First-principles data

## W_Hf near the interface of monolayer WSe2 capped with amorphous HfO2, 3.4 Å into the amorphous HfO2 from interface 1, at a site bonded to 6 O
TASK results
remark: one site in one model; the same calculation in HSE06 missed its lab check
E_t − E_V (+2/+1, ML WSe2): 0.84 eV
E_t − E_V (+1/0, ML WSe2): 1.24 eV

## near-interface hydrogen interstitial in a-Al2O3/ML-WSe2, 0.4 Å into the monolayer WSe2 from interface 2, bonded to 1 O at charge +1, bonded to 1 Al at charge -1
r2SCAN+rVV10 results
remark: one site in one model; one charge is only metastable; a charge may be bound only by the small cell; its depth differs with its charge; the same calculation in HSE06 missed its lab check
E_t − E_V (+1/0, ML WSe2): 2.13 eV